Simulation summary

Within hybrid DFT (HSE06), Pt5CuAl4 (space group P4/mmm, No. 123) (remark: without LO-TO splitting) is found to have a highest phonon wavenumber at q = 0 (without LO–TO splitting) of 367 cm-1.